Simulation summary

DFT (PBE) predicts that ordered Sc0.5Al0.5N in No. 156 (at a pressure of 5 GPa) (remark: doubtful) has a conduction-band effective mass of 0.76 m_0. r2SCAN meta-GGA predicts that N2NbZr in No. 123 (remark: doubtful) has an average Fermi velocity of 8.182 10⁵ m/s. PET-OMat-S (machine-learned potential) gives EuPbTe2 in R-3m (+0.8% uniaxial strain along [0001]) a strain energy per atom of 0.233 meV atom⁻¹ and a uniaxial stress (tension positive) of 0.260 GPa. WC predicts that O4PTa in No. 63 (lattice fixed to that of PVO4) has a N(E) within ~0.4 eV of EF of 0.522 states/eV per atom. HSE06 hybrid DFT gives OsSbSe in No. 14 a theoretical band-gap energy of 1.85 eV. WC gives B5P3Sb2 in No. 160 an atomic volume of 14.3 Å^3/atom. DFT (PBE) gives OSTa in No. 65 a first-shell Ta bond distance (max.) of 2.108 Å. PBE+U gives TbEuNi2B8 in I4/mmm an atomic volume of 10.4 Å^3/atom.